DFT results

PBEsol gives CuPt-ordered In0.5Ga0.5As in R3m a ΔHf of -0.23 eV per atom. r²SCAN gives Re2AgIn in P4/mmm a ΔHf of 0.86 eV per atom.